crystal	symmetry	theory	volume [Å3/atom]
TiMo3	R-3m	r2SCAN	15.7
Fe$_8$Al intermetallic	No. 139	PBEsol	11.0